Task: estimate the hybrid DFT (HSE06) result for a Si atom (bonded to 3 Si at 2.33 to 2.35 Å; 2.5 Å from the defect's centre; 3.3 Å into the Si from the interface) at a Si vacancy (charge +1; spin moment 1 μB; 4.8 Å into the Si from the interface) in a stack of atomistic model 3 of SiO₂ on the (001) surface of silicon (remark: one small model of the interface).
Answer: intrinsic-atomic-orbital (IAO) charge of Si (ground state) 0.10 e